Simulation summary

K4Cu2VAsS8 (P-1), temperature: 300
functional: Boltzmann equation in PET-MAD, on a structure that the potential relaxed and DFT didn't
MLIP-BTE average phonon linewidth normalized by frequency at 300 K: 9.39 %

Cs2KBi (P63/mmc), temperature: 300
functional: Boltzmann equation in PET-MAD, on a structure that the potential relaxed and DFT didn't
MLIP-BTE average phonon linewidth normalized by frequency at 300 K: 9.13 %